the Ni vacancy on Al-terminated CsCl-type NiAl(111), ideal cut, lowest-energy termination | RPBE (remark: the same calculation in r2SCAN missed its lab check on pure metals' adatoms; this ideal face wouldn't be stable in equilibrium) | migration barrier: 1.66 eV | Q (E_f + Em) for the stoichiometric crystal at 300 °C: 2.69 eV
GaN, nitrogen on the gallium site, net spin moment: 1 μB for charge +1, 0 μB for charge 0 | HISS (remark: such values missed their lab check) | vertical luminescence energy for conduction-band electron capture, initial defect charge +1: 1.13 eV | vertical excitation energy from the defect level to the CBM, initial charge state 0: 2.61 eV | vertical luminescence energy for valence-band hole capture, initial defect charge 0: 1.45 eV | optical ionization energy (vertical) for hole detrapping from charge +1: 2.92 eV
a-InGaZnO4 (cooling rate 270 K/ps), O atom (bonded to 1 In, 2 Ga and 1 Zn; 3.21 Å from the defect) at an O vacancy (charge 0; the missing O was bonded to 1 In and 2 Zn; nearest metals Zn at 1.4 Å, In at 1.7 Å, Zn at 1.8 Å, In at 3.2 Å and Zn at 3.5 Å) | r²SCAN (remark: such values missed their lab check; a learned potential made the glass; the structure isn't a minimum in HSE06) | NQCC C_Q for ¹⁷O: 2.51 MHz | electric field gradient asymmetry parameter: 0.52
gallium-doped wurtzite Al0.75Sc0.25N (8.33% of cation sites), uniform switching path through layered-hexagonal, (0001) film, ε_biax = -2%, one quasirandom Al32Sc12Ga4N48 cell | r2SCAN+rVV10 (remark: this method missed its lab check; real films switch at far lower fields) | ideal coercive field from the steepest point of the switching energy profile, forward: 36.7 MV/cm | backward intrinsic coercive field (maximum-slope estimate from the switching path): 36.1 MV/cm
reaction MoCp2* + H* → Mo(Cp)* + CpH* on Mo/Si-terminated tetragonal MoSi2(110) | RPBE//rev-vdW-DF2 (remark: this method puts whole depositions too far uphill) | reaction energy for separately adsorbed reactants and products: -0.43 eV
Mo native oxide, modeled as a-MoO3 with 4.1 OH/nm², reaction butanal → C4H7O* + H* (by C-H scission), simulation cell cross-section 1.46 nm² | r2SCAN+rVV10 (remark: this method missed its lab check on barriers; from a constrained structure, not a true saddle; its electronic state is in doubt; one patch of a glass that a learned potential made) | barrier height measured from the adsorbed state: 2.12 eV | saddle-point energy relative to the isolated reactants: 1.05 eV
P21/c Hf0.5Zr0.5O2 with 18.8% of the cations replaced by La, charge-balanced by O vacancies at 4.69% site concentration, stress-free, Hf13Zr13La6O61 SQS supercell, one configuration | HSE06 on r2SCAN+rVV10 geometries (remark: not checked against measurements) | calculated E_gap (counting any defect levels): 5.19 eV
gaseous Hf(OH)2, name: dihydroxohafnium | ωB97M-V//ωB97X-D3(BJ) | cation energy change on optimisation from the neutral molecule's geometry: -0.40 eV
Co (P63/mmc), Mn on Co's site at the basal ⟨a⟩ edge dislocation, Burgers vector 1/3⟨11-20⟩, line along ⟨1-100⟩, glide plane (0001), one defect per 8.7 Å of line | RPBE | shortest bond length of Mn at the dislocation core: 2.47 Å | net charge of Mn at the dislocation core from Löwdin population analysis: 0.26 e | distance of the lowest-energy site from the dislocation core centre: 3.1 Å | Voronoi excess volume of its most favourable core site before segregation: 6.3 %
isolated Ir adatom on Al(111) | r2SCAN+rVV10 (remark: the adatom is metastable, as it's lower once it enters or rearranges the surface) | place-exchange energy with a surface atom: -1.824 eV
non-crystalline In2O3, O atom (bonded to 3 In; 2.96 Å from the defect) at an O vacancy holding one H (charge +1; as H on metal; the missing O was bonded to 4 In; nearest metals In at 2.2 Å, In at 2.2 Å, In at 2.4 Å, In at 2.6 Å and In at 3.6 Å) | LAK on r2SCAN geometries (remark: such values missed their lab check; a learned potential made the glass; includes a lasting rearrangement of the glass) | NQCC C_Q for ¹⁷O: 2.81 MHz
reaction CH2CCCHCHC* + O* → CHCCCHCHC* + OH* on the Ir(211) surface | rev-vdW-DF2 (remark: this method missed its lab check) | E_act vs. separately adsorbed reactants: 1.91 eV
bare Ru(0001), reaction Ru(EtCp)(dmpd) → C14H19Ru* + H* (by C-H scission; Ru(EtCp)(dmpd) = (2,4-dimethylpentadienyl)(ethylcyclopentadienyl)ruthenium), 1.01 nm² cell | optB88-vdW//r2SCAN+rVV10 (remark: not checked against measurements) | energy of the adsorbed products relative to the separated reactants, with surface annealing: -1.89 eV
gallium-doped Hf0.5Zr0.5O2, antipolar orthorhombic phase (Pbca), 6.25% of cation sites doped, 1.56% of oxygen sites vacant as compensation, lattice-matched to the polar phase's (001) plane under 0% biaxial strain, own minimum-energy orientation, cation disorder from a single Hf15Zr15Ga2O63 SQS | r2SCAN+rVV10 (remark: not checked against measurements) | smallest pseudocubic lattice constant: 5.006 Å | middle pseudocubic lattice parameter: 5.027 Å | max(apc, bpc, cpc): 5.243 Å
a bilayer of α-In2Se3-type In2S3 (fourfold side down) on α-In2Se3-type In2S3 (fourfold side up) in AcBbA AbBcA stacking, sites lettered from the bottom, anions in capitals | HSE06-D3(BJ) on r2SCAN+rVV10 geometries (remark: not checked against measurements; a layer's own planes slip at some shifts, so it may keep its form only by symmetry; sensitive to the layer spacing, which this method didn't relax) | ΔE_stack vs. AcBbA BcCaB: 130.26 meV per unit cell
amorphous HfO2 with 6.7 OH/nm², HfI4 adsorbed on a full inhibitor layer of (dimethylamino)trimethylsilane (bound by SiMe3(NMe2) + H* → SiC3H9* + C2H7N; 2.5 per nm²), less one molecule per cell,, simulation cell cross-section 1.19 nm² | transition-state theory on rev-vdW-DF2//r2SCAN+rVV10 (remark: not checked against measurements; it binds more strongly between the inhibitors; one patch of a glass that a learned potential made; with estimated vibrations) | Arrhenius activation energy of molecular desorption at 250 °C: 0.89 eV | common logarithm of k_des in s⁻¹ for the molecularly adsorbed species leaving intact at 150 °C: 8.6 | common logarithm of k_des in s⁻¹ for the molecularly adsorbed species leaving intact at 250 °C: 10.7 | common logarithm of k_des in s⁻¹ for the molecularly adsorbed species leaving intact at 350 °C: 12.0
unimolecular gas-phase decomposition of PtBr2(CO) to PtBr2 + CO | CCSD(T)//ωB97X-D3(BJ) (remark: not checked against measurements) | D_0: 1.61 eV
non-crystalline Ga2O3, O atom (neighbours Ga at 1.83 Å (which has 4 O), Ga at 1.92 Å (5 O), Ga at 1.99 Å (3 O); 3.23 Å from the defect) at an O vacancy (charge 0; the missing O was bonded to 3 Ga; nearest metals Ga at 1.6 Å, Ga at 1.6 Å, Ga at 3.0 Å, Ga at 3.1 Å and Ga at 3.8 Å) | r2SCAN with a full core hole (remark: such values missed their lab check; a learned potential made the glass) | shift in the O K-edge absorption threshold with respect to the same atom without the defect: -0.54 eV | defect-induced shift of the same atom's O K-edge absorption centroid: -0.01 eV
heavily Zn-doped GaN (P6₃mc) at a doping level of 6.1×10²⁰ cm⁻³ (1.39% of Ga replaced), regularly spaced neutral dopants, constrained to the pristine r2SCAN cell, no SO coupling | r²SCAN (remark: not checked against measurements) | depth of the Fermi level below the VBM (pristine host, same hole density, compensating jellium): 0.103 eV
V3Co (Pm-3n), r2SCAN structure | LAK | Sharvin conductance per unit area through the (001) plane: 0.495 ×10¹⁵ S/m² | Sharvin conductance per unit area through the (110) plane: 0.498 ×10¹⁵ S/m² | Sharvin conductance per unit area through the (111) plane: 0.512 ×10¹⁵ S/m²
bare Si(001) slab with the (2×1) reconstruction, band of the rock of PH2 bonded to Si (one mode per cell) at the reacting site after the step PH3(g) → PH2* + H* (at the two atoms of one dimer (bare Si and bare Si)), supercell cross-section 2.4 nm² | r2SCAN+rVV10 (remark: the product may have lower forms) | harmonic vibrational wavenumber ν̃: 696 cm^-1 | ω_harm (D in place of H): 513 cm^-1
amorphous Al2O3 with 7.2 OH/nm², reaction MoOCl4 → MoOCl3* + Cl*, simulation cell cross-section 1.11 nm² | rev-vdW-DF2//r2SCAN+rVV10 (remark: r2SCAN+rVV10 missed its lab check on barriers; includes a surface proton's move; one patch of a glass that a learned potential made; the saddle may be that of another motion; the slab has a lower form) | barrier height measured from the adsorbed state: 1.19 eV
one Co adatom at the triangular-microfaceted B step of the Rh(111) surface | transition-state theory on PBEsol (remark: the same calculation in r2SCAN+rVV10 missed its lab check on barriers; the prefactor is assumed, and may be tenfold off) | kex,down per path (T = 25 °C): 990000 s⁻¹ | kex,down per path (T = 100 °C): 2e+07 s⁻¹ | kex,down per path (T = 250 °C): 6.1e+08 s⁻¹ | kex,down per path (T = 400 °C): 4.1e+09 s⁻¹
gas-phase dissociative electron attachment e⁻ + SH(NEt2) → S(NEt2)⁻ + H | B2GP-PLYP-D3(BJ)//ωB97X-D3(BJ) (remark: not checked against measurements) | thermodynamic energy threshold E_thr at 0 K: 1.60 eV